DFT results

When ErCoC [P42/mmc] (+1.6% uniaxial strain along [100], other dimensions held) is calculated with DFT (PBEsol), the mean nearest-neighbour (NN) spacing is 2.019 Å, the shortest C–neighbor distance in the first coordination shell is 1.790 Å and the first-shell C bond distance (max.) is 1.818 Å.
When cubic TiMnRuAl [F-43m] (collinear uudd ordering) is calculated with DFT (PBEsol), the maximum atom-resolved spin moment is 1.852 μB, the energy relative to the ferromagnetically initialized state is 56.60 meV per Mn atom and the DOS near EF (about ±0.4 eV) is 0.939 states/eV per atom.